Computed values

RPBE predicts that the (130) surface plane of orthorhombic Sc4GeS2 (space group Cmcm, #63) has an E_ads(N) from RPBE of -1.95 eV.

DFT-r2SCAN predicts that interstitial C in HfTi3N4 (space group Pm-3m) has a difference in total cell magnetic moment (with minus without one interstitial C atom) of 0.00 μB.